First-principles data

Calculations on LiDyTi2O6 (Pmn21) with DFT (r2SCAN) (remark: without LO-TO splitting) yield a highest optical phonon frequency at Γ of 807 1/cm.
Calculations on AcOBr (actinium oxybromide) (P4/nmm) with DFT (r2SCAN) yield an optical permittivity ε_opt of 4.06, a minimum optical phonon frequency at q = 0 of 85 1/cm, a frequency of the highest optical mode at the Γ point (LO–TO splitting included) of 500 1/cm and a mean wavenumber of the polar vibrational modes of 112 1/cm.
With DFT (r2SCAN), we obtain for MgSc6S8 (P63mc) a net magnetization of 0.00 μB/atom.
Calculations on SrMgF4 (strontium magnesium fluoride) (Cmcm) with DFT (r2SCAN) yield a ΔEf of -3.98 eV/atom.
Calculations on KPCl6 (R-3) with r2SCAN+rVV10 yield a cell volume per atom of 23.9 Å³ per atom.
With DFT (r2SCAN), we obtain for LiMgPd2 (Fm-3m) a ΔEf of -0.59 eV/atom.
Calculations on YGeSbO6 (P312) (carriers: electrons) with a calculation of masses (PBEsol's bands fitted to HSE06's, without spin-orbit coupling) yield a minimum vertical separation between the two lowest conduction bands near the CBM (HSE06) of 2.71 eV.
With DFT (r2SCAN), we obtain for Sr3TlN (Pm-3m) a ρ_calc of 5.45 g/cm^3, an E_compound − E_competing phases of 34 meV per atom and a density of states at the Fermi level of 0.53 per eV per atom.